First-principles data

Compound	Space group	Case	Functional	Computed bandgap [eV]
AsSbSTe2	R3m	sheet, 1 layer	PBE0@PBE	1.7
Si2GeO6	C222	-	DFT-PBEsol	4.4
Al	-	slab cut parallel to the (0001) plane, thickness ~7 Å, Ag replacing the outermost Al atoms	DFT-PBE	0.0
CrSn2	P6422, #181	(0001) surface, t_film = 7.4 Å	DFT (LDA)	0.0